DFT results

crystal, space group, functional, result
intermetallic Rh5PtGa6, Immm, r2SCAN, Vzz(Pt) 12.8 ×10²¹ V/m²; Pt-site field-gradient asymmetry parameter 0.18
intermetallic Pt2Cu5Au2, C2/m, r2SCAN, Vzz(Pt) -1.50 ×10²¹ V/m²; Pt-site field-gradient asymmetry parameter 0.16; Vzz(Au) -4.75 ×10²¹ V/m²; Au-site field-gradient asymmetry parameter 0.36; absolute value of the nuclear quadrupole coupling constant of gold 62.9 MHz; highest nuclear quadrupole resonance frequency of gold 32.1 MHz
Ba4Al3Si (barium aluminum silicide), Pmm2, r2SCAN, Vzz(Si) 1.97 ×10²¹ V/m²; Si-site field-gradient asymmetry parameter 0.92
LaMgIr2Ge2 (lanthanum magnesium iridium germanide), P-3m1, r2SCAN, Vzz(Ir) 21.3 ×10²¹ V/m²; Ir-site field-gradient asymmetry parameter 0.00; absolute value of the nuclear quadrupole coupling constant of iridium 420 MHz; highest nuclear quadrupole resonance frequency of iridium 210 MHz
HgIn2SnI4 (mercury indium tin iodide), C2/m, r2SCAN+rVV10, Vzz(Hg) 6.54 ×10²¹ V/m²; Hg-site field-gradient asymmetry parameter 0.81; absolute value of the nuclear quadrupole coupling constant of mercury 61.2 MHz; highest nuclear quadrupole resonance frequency of mercury 33.8 MHz
La2PtAu, Amm2, r2SCAN, Vzz(Pt) 16.1 ×10²¹ V/m²; Pt-site field-gradient asymmetry parameter 0.38; Vzz(Au) 17.3 ×10²¹ V/m²; Au-site field-gradient asymmetry parameter 0.28; absolute value of the nuclear quadrupole coupling constant of gold 229 MHz; highest nuclear quadrupole resonance frequency of gold 116 MHz
intermetallic SrNi2Pt3, P6/mmm, r2SCAN, Vzz(Pt) -22.8 ×10²¹ V/m²; Pt-site field-gradient asymmetry parameter 0.31
intermetallic Sr2IrGa7, P-4m2, r2SCAN, Vzz(Ir) -15.8 ×10²¹ V/m²; Ir-site field-gradient asymmetry parameter 0.00
intermetallic Ti2Ir, I4/mmm, r2SCAN, Vzz(Ir) -11.0 ×10²¹ V/m²; Ir-site field-gradient asymmetry parameter 0.00
Mn2Co2IrPtGa2, P-4m2, r2SCAN, Vzz(Ir) -0.81 ×10²¹ V/m²; Ir-site field-gradient asymmetry parameter 0.00
intermetallic Zr11Pt4Zn9, Cmmm, r2SCAN, Vzz(Pt) 32.5 ×10²¹ V/m²; Pt-site field-gradient asymmetry parameter 0.53
intermetallic NiAuSn2, Pmmn, r2SCAN, Vzz(Au) 25.1 ×10²¹ V/m²; Au-site field-gradient asymmetry parameter 0.08
Mg6PtSn2, Immm, r2SCAN, Vzz(Pt) 8.90 ×10²¹ V/m²; Pt-site field-gradient asymmetry parameter 0.03
intermetallic Pd4CuAu, P4/mmm, r2SCAN, Vzz(Au) 1.25 ×10²¹ V/m²; Au-site field-gradient asymmetry parameter 0.00
Mg4PdPtSi2 (magnesium palladium platinum silicide), P-6m2, r2SCAN, Vzz(Pt) 18.2 ×10²¹ V/m²; Pt-site field-gradient asymmetry parameter 0.00
GdPtGe (gadolinium platinum germanide), Pnma, r2SCAN, Vzz(Pt) 15.2 ×10²¹ V/m²; Pt-site field-gradient asymmetry parameter 0.35